Computed values

compound & space group & case & theory & remark & result \\
\hline
Ga$_3$Te$_2$Se & - & two-dimensional crystal & DFT-LDA & doubtful & CBM depth below vacuum 3.67 eV \\
hexagonal CdH$_2$O$_2$ & - & neutral point defect V$_\text{Cd}$, supercell of 30 atoms & rev-vdW-DF2 & - & net magnetic moment of the simulation cell (spin only) 2 μB; maximum spin magnetic moment on a single atom 0.246 μB \\
scandium aluminum nitride Sc$_3$Al$_2$N$_5$ & C2/m, no. 12 & - & PET-MAD-S 1.6 (machine-learned potential) & - & lowest optical phonon frequency at Γ (imaginary shown as negative) 123.4 cm-1 \\
barium nickel arsenide BaNi$_2$As$_2$ & C2/m, no. 12 & (001)-oriented surface, 3.9 Å slab & GGA-PBEsol & - & work function φ 4.44 eV \\